| Formula | Space group | System | Method | Remark | Result |
|---|---|---|---|---|---|
| Al interface diffusion at the Mo(110) ∥ TaN(0001) CSL interface (WC-type TaN, Ta termination) | - | near-coincidence 15:14 cell, rotated through 0.4°, TaN layer under 1.4% and -0.7% in-plane strain | r2SCAN | this method missed its lab check; an idealized interface | diffusion activation energy along [-111], including any defect formation 4.72 eV; diffusion activation energy along [1-12], including any defect formation 4.38 eV; minimum activation energy over directions, referenced to bulk diffusion -0.07 eV; E_a,gb(min) − E_a,bulk + ΔE_seg -0.25 eV |
| amorphous InGaZnO4 quenched at 3 K/ps | - | Ga atom (bonded to 4 O; 3.04 Å from the defect) at an O vacancy with one H 2.3 Å away (charge -1; as H on metal; the missing O was bonded to 2 In and 1 Ga; the metals nearest to the vacant site are Ga at 1.4 Å, In at 1.8 Å, In at 2.2 Å, Ga at 3.3 Å and Zn at 3.5 Å) | LAK on r²SCAN geometries | such values missed their lab check; a learned potential made the glass; metals trap two of the electrons, and in HSE06 such forms are almost never as stable as charge +1 | ⁷¹Ga quadrupolar coupling constant C_Q -26.0 MHz |
| diantimony tritelluride | - | Sb PKA, Bi2Te3-type, 6 Te nearest neighbours, 140 atoms, 0 K, lattice fixed at r2SCAN+rVV10, PKA launched about 3° off [10-10], 42° away from a bonded neighbour, passing 2.1 Å from the Te atom lying 2.4 Å ahead, one run with an 9.95 eV PKA | r²SCAN molecular dynamics | - | distance between the recoiling atom and its original site 860.38 fs into the recoil 2.21 Å |
| reaction Al(EtCp)Cl* → AlCl* + (EtCp)* on Al/Ru-terminated RuAl(110) | - | - | r²SCAN+rVV10//rev-vdW-DF2 | the same calculation in rev-vdW-DF2 missed its lab check; an adsorbate's ring lies on the surface, and has nearly left its metal; the slab's lower magnetic state isn't used | forward barrier E_a,fwd, referenced to the adsorbed reactant 0.11 eV |
| first intermediate in the aqueous cleavage of the Si-N bond of SiCl(OH)2-NHSiH3 (a cluster model of nitride with leftover Cl) by HF2⁻ with NH4⁺ | - | 3 further explicit waters, etchant at 1 mol/L, its parts already together, associative path; at this point: adduct | ωB97M-V/SMD//B3LYP-D4 | - | Si–N(leaving group) Wiberg bond index 0.72; q_IAO(central Si) 1.77 e; leaving N atom charge (IAO) -1.17 e; Wiberg bond order (WBO) of the new silicon–fluorine bond 0.46 |
| solid Mg(C8H20N2)(hfac)2 (C8H20N2 has SMILES CCN(CC)CCN(C)C) | - | molecular crystal, space group P21/c, 4 formula units per primitive cell, an ordered model of a disordered crystal | rev-vdW-DF2 | this method missed its lab check on differences between like compounds; this functional's sublimation energies depend on the pseudopotentials | ΔH_subl at T = 298 K 117.1 kJ/mol |
| Zn2SnO4 (P4122) with Ta replacing 12.5% of the Zn atoms, i.e. 3.1×10²¹ Ta atoms per cm³ | - | neutral dopant in a periodic supercell, site coordinated by 6 O, undoped r2SCAN lattice parameters, site symmetry 1, without SOC | HSE06 on r²SCAN geometries | not checked against measurements | computed mean energy of the second-lowest minority-spin impurity band in the gap above the valence band edge 2.50 eV; computed E_min − E_VBM of the second-lowest minority-spin in-gap impurity band 1.73 eV; computed maximum energy of the second-lowest minority-spin in-gap impurity band above the VBM 2.75 eV; filled fraction of the second-lowest in-gap impurity band (minority spin) 100 %; Ta weight of the second-lowest minority-spin in-gap impurity band 6 %; weight of the second-lowest minority-spin in-gap impurity band on the atoms neighboring Ta 38 % |
| monoclinic ZrO2 | P21/c | interstitial C, net spin 1 μB at charge -1 and 0 μB at charge -2, in a metastable form at charge -2 | DD-r²SCAN | one charge is never the lowest (negative U) | configuration-coordinate difference ΔQ between the q = -1 and q = -2 equilibrium geometries 2.20 amu^½ Å; maximum ionic displacement between the -1 and -2 charge states 0.15 Å |
| baddeleyite-type hafnium(IV) oxide | - | S_O–V_O pair, charge -1, spin 1/2, on the O site with 3 Hf at a mean 2.08 Å and the O site with 3 Hf at a mean 2.08 Å, about C1 symmetry, nucleus: O with 4 Hf at 2.14 to 2.26 Å, 2.14 Å from the atom with the most spin | r²SCAN on HSE06 geometries | this charge is never the stable one | N↑ − N↓ in the atom's Voronoi cell 0.072 electrons |
| loss of one H atom from adsorbed Hf(NH3)Br4 to the Hf/N-terminated HfN(100) surface, leaving Hf(NH2)Br4* and H* | - | - | harmonic transition-state theory on RPBE//rev-vdW-DF2 | a much lower path may exist | log₁₀ of the forward rate constant k_f (s⁻¹) at 200 °C -4.7; log₁₀ of the forward rate constant k_f (s⁻¹) at 300 °C -1.7; log₁₀ of the forward rate constant k_f (s⁻¹) at 400 °C 0.3; 300 °C reverse rate constant per site at unit coverages, log10(k/s⁻¹) -8.4 |
| short-circuited Mo(110)/wurtzite Al0.67Sc0.33N(0001)/Mo(110) capacitor | - | 8 cation planes thick, ordered alloy with zigzag chains of the rarer cation, bcc Mo strained to fit the film, abrupt single-domain model, polarized from bottom to top, with one N vacancy in the layer of cation plane 5 from the bottom, one per 83 Å², neutral cell, planes counted from the interface that the polarization points away from | r²SCAN+rVV10 | not checked against measurements | layer-resolved density of states at E_F for cation layer 7 0.012 per eV per cation; layer-resolved density of states at E_F for cation layer 8 0.058 per eV per cation |
| gaseous TaMe4 | - | name: tetramethyltantalum | G0W0@ωB97X-D3(BJ)//ωB97X-D3(BJ) | not checked against measurements; a structure keeps a stray imaginary mode | IE of occupied level 7, numbered from the top with degenerate levels merged 14.0 eV; IE of occupied level 8, numbered from the top with degenerate levels merged 21.5 eV |
| lead zirconate titanate 50/50 | R3m | Co_Zr center | HSE06 | less sure for a partly filled d or f shell; a charge may not be stable; the host's gap is unsure; this method missed its lab check | (-3/-2) level relative to the valence band maximum 3.75 eV; (-3/-2) level's depth below the conduction band minimum 0.16 eV |
| Ir(100) with O at the transition state for inward diffusion | - | O areal density 1.7 nm⁻², path endpoints: lowest-energy sites on the surface and up to 2.15 Å below it | rev-vdW-DF2 | the real surface reconstructs, unlike this one | height of O relative to the top atomic plane of the clean surface -0.08 Å; minimum O–Ir interatomic distance 1.99 Å; Bader charge on O -0.83 e |
| perovskite BaTiO3 with 4 Ba replaced by Ca and 4 Ti by Zr in a supercell of 8 formula units | - | single SQS, relaxed to zero stress | r²SCAN+rVV10 | not checked against measurements; the perovskite cell's tilts and polarity may come from its cation order | formation energy relative to 0.5 perovskite BaTiO3 + 0.5 perovskite CaZrO3 190.7 meV per formula unit |
| Ni(CH2CHCH2)2* → Ni(CH2CHCH2)(CH2CCH2)* + H* on Si-terminated NiSi2(111) with 7.8 H nm⁻² preadsorbed | - | slab area 1.15 × 10⁻¹⁴ cm² per cell | harmonic transition-state theory on optB88-vdW//rev-vdW-DF2 | the same calculation in rev-vdW-DF2 missed its lab check on clean surfaces' barriers; the layer rearranges into a higher form than its reference, and a lower one may exist; the barrier may be too low, as DFT didn't follow the whole path; may be too fast, as any rise to the separated fragments isn't counted | log₁₀ of the forward rate constant k_f (s⁻¹) at 200 °C -0.8; log₁₀ of the forward rate constant k_f (s⁻¹) at 300 °C 1.8; log₁₀ of the forward rate constant k_f (s⁻¹) at 400 °C 3.6; log10 of the probability of reaction per impinging gas molecule at 300 °C, provided the layer does not block it -3.9 |
| 4H-SiC | P63mc | Ge on Si's site next to P on Si's site, 4H polytype, charge +1, Cs symmetry, atom: the defect's P, with 4 C as neighbours | r2SCAN | - | largest wavenumber from the one-atom partial Hessian (rest of the lattice frozen) 522 cm⁻¹; ν̃_E (intermediate-stiffness axis, all other atoms fixed) 520 cm⁻¹; lowest vibrational wavenumber from the single-atom partial Hessian (all other atoms frozen) 517 cm⁻¹ |
| chlorinated α-Al2O3(0001) with 5.1 terminal Cl and 5.1 bridging OH per nm² | - | reaction O-H* + BCl3 → O-BCl2* + HCl (first ligand exchange), simulation box cross-sectional area: 1.37 nm2 | RPBE//r²SCAN+rVV10 | not checked against measurements; other bonds change too | energy of the separated products relative to the separated reactants 1.94 eV; reaction energy from isolated reactants to adsorbed products (before desorption) 1.96 eV; desorption energy of the gas-phase product -0.02 eV |
| fluorinated rutile TiO2(110), with 5.2 terminal F and 5.2 bridging F per nm² | - | etch step *TiF + HCl(g) → *TiF-Cl + H (on 1 O) (HCl splitting its H-Cl bond), 1.15 nm² cell | rev-vdW-DF2//r²SCAN+rVV10 | not checked against measurements; sensitive to the slab's thickness; the surface is metastable, as it has a lower form | intrinsic activation energy (relative to the adsorbed reactant) 1.48 eV; transition state energy with respect to the separated reactants 1.30 eV; E_a,rev 0.18 eV; effective activation energy E_a,eff (largest uphill climb from any state to a later one) 1.48 eV |
| the gas-phase oxidative addition NiCl2 + CH3CH2I → Ni(C2H5)Cl2I | - | - | ωB97X-D3(BJ) | - | S(TS) − S(separated reactants) at 298 K and 1 bar on the triplet path -149.1 J/(mol K); ΔZPE‡ relative to separated reactants (triplet path) -0.9 kJ/mol |
| Al3 Pt2 | P-3m1 | freestanding 3.11 nm thick membrane with (0001) surface orientation, made, atomic layers: 30, termination: Al on Pt (both surfaces), as-cut outer layer spacing: 0.97 Å | PBEsol on rescaled r²SCAN geometries | - | density of states at the Fermi level 0.196 states/(eV atom) |
| aqueous conversion of [Cu(C9H6NO)(H2O)] (distorted T-shaped, singlet, ligand bound by 1 phenolic O and 1 ring N) to [Cu(C9H7NO)(OH)] (T-shaped, singlet, ligand bound by 1 phenolic OH and 1 ring N, protonated at coordinated phenolic O) | - | balanced by liquid water; ligand, in any protonation state: 8-hydroxyquinolinate | PBE0-D3(BJ)/SMD//B3LYP-D4 with no outer waters | not checked against measurements | standard Gibbs free energy change at 25 °C 13.9 kJ/mol |
| cadmium(II) telluride | F-43m | [221] tensile deformation with full transverse and shear relaxation | r2SCAN | - | strain energy at 15% tensile strain 92.3 meV atom⁻¹; strain energy at 17.5% tensile strain 118.8 meV atom⁻¹; strain energy at 20% tensile strain 145.6 meV atom⁻¹; strain energy at 22.5% tensile strain 171.7 meV atom⁻¹; strain energy at 25% tensile strain 196.1 meV atom⁻¹ |
| gaseous AlMe(hfac) | - | name: (hexafluoroacetylacetonato)(methyl)aluminium | binary-encounter-Bethe (BEB) theory on G0W0 levels//ωB97X-D3(BJ) | not checked against measurements | k_iz (Maxwellian, T_e = 2 eV) 3.7e-16 m³/s; k_iz (Maxwellian, T_e = 3 eV) 2.8e-15 m³/s; k_iz (Maxwellian, T_e = 5 eV) 2e-14 m³/s; k_iz (Maxwellian, T_e = 10 eV) 1.2e-13 m³/s |